We ran RPBE ΔSCF on r2SCAN+rVV10 geometries on a surface Mo atom (bonded to 10 Mo, and to F of the adsorbate; 0.1 Å above the adsorbate-free surface's top heavy atom; one of 3 alike) beside intact adsorbed SiF4 on clean Mo(110) (adsorbed at an areal density of 0.89/nm²) (remark: its lab check passed, but had no case like this; at best metastable, as a reacted form is lower) and found that its core-level Mo 3d5/2 binding energy (from the Fermi level, calibrated to one measured line) is 227.89 eV and its core-level Mo 3d5/2 binding-energy shift (relative to the substrate's own line) is 0.00 eV.